Calculated properties

compound, space group, functional, bulk modulus [GPa]
HfPt3Pd4, Immm, DFT (PBEsol), 226
Hf2Zr4Sn2Ge, Amm2, SevenNet-0 (machine-learned potential), 104
KIn2F7, Cmmm, PET-MAD-S 1.6 (machine-learned potential), 78
Ag2CuSbSe4, I-42m, DFT (PBEsol), 60
TiPtS3Se, Cm, rVV10, 43
BeZn3S4, P-43m, DFT-LDA, 91
ordered AgAlSe1.5S0.5, C2, HSE06 hybrid DFT, 58
RbTlIn2I2Cl2, P2/m, PET-MAD-S 1.6 (machine-learned potential), 16
ordered Pb4Se2.5S0.5, C2/m, SevenNet-l3i5 (machine-learned potential), 31
LaY2Ga6, R-3m, SevenNet-0 (machine-learned potential), 72
BaAgVTe3, P21/m, PET-OMat-S (machine-learned potential), 35
ordered Sc2SiTe0.25Se0.75, R-3m, DFT (PBEsol), 80